First-principles data

With HSE06, we obtain for the P_C defect in TiNb3CN3 (Pm-3m) (on 1 of 4 sublattice sites) (remark: doubtful: it includes the strain energy of another functional's geometry) a substitutional energy of 2.12 eV.
Calculations on the Pb_Y defect in YScCu2O2Se2 (P4mm) (on 1 of 4 sublattice sites) with PBEsol yield a substitutional energy of 5.58 eV.
With r²SCAN, we obtain for the Li_V defect in orthorhombic vanadium(V) oxide (Pmmn) (on 1 of 8 sublattice sites) a substitutional energy of 6.48 eV.
Calculations on the Zn_Al defect in CaMgPt2Al2 (P-3m1) (on 1 of 12 sublattice sites) with PBEsol yield a substitutional energy of 0.59 eV.
With r²SCAN+SOC, we obtain for the Sb_Ge defect (site 4 of 4) in Sn5Ge7 (P-4m2) (on 1 of 14 sublattice sites) (remark: doubtful: it includes the strain energy of another functional's geometry) a substitutional energy of 0.51 eV.
Calculations on the Si_P defect (site 2 of 2) in Ga6P5As (P31m) (on 1 of 15 sublattice sites) with PBEsol (remark: doubtful) yield a substitutional energy of 1.64 eV.
With MS-B86bl, we obtain for the As_N defect (next to 3 Ga and 1 In) in In4Ga3AlN8 (Cmm2) (on 1 of 16 sublattice sites) (remark: doubtful: it includes the strain energy of another functional's geometry) a substitutional energy of 1.58 eV.
With MACE-MPA-0 (machine-learned potential), we obtain for the Pd_Pt defect (next to 12 Pt) in MgPt7 (Fm-3m) (on 1 of 28 sublattice sites) a substitutional energy of 0.04 eV.